Simulation summary

r2SCAN+rVV10 predicts that an isolated Mo adatom on Cu(111) with 25% Al in the top layer (remark: the added element's arrangement is assumed) has a distance to the closest Cu atom at the energetically most favorable site of 2.57 angstrom, a height above the topmost atom of the clean surface at the most stable adsorption site of 1.91 angstrom, a Bader charge at the most stable site of 0.40 e and an absolute Hirshfeld spin moment of the adatom at its most stable site of 4.02 Bohr magnetons.